Computed values

formula  space group  theory  remark  result
BaPt  P6<sub>3</sub>/mmc, #194  r2SCAN  metallic, and in good metals electrons carry most of the heat  electronic thermal conductivity by Wiedemann Franz at 300 K 26 W/(m K); bulk over shear modulus 2.89; longitudinal sound speed 2.97 km/s; transverse sound speed 1.45 km/s; mean sound speed 1.63 km/s; Debye temperature 155 K; minimum lattice thermal conductivity 0.33 W/(m K)
Li2PbThS4  P2/m  r2SCAN  -  calculated band gap 1.85 eV
KPb<sub>2</sub>CrBr<sub>8</sub>  P2/m, #10  r2SCAN+U+rVV10  -  electron mass (along [101]) 1.2 m_e; electron mass (at 3° from [10−1]) 28 m_e
Mg<sub>3</sub>PdSn  Pmma, #51  r2SCAN  -  permittivity at 633 nm (ε1) -14; permittivity at 633 nm (ε2) 27